Calculated properties

- SnSb₂Te₄, two-dimensional crystal: HSE06 electron affinity 4.14 eV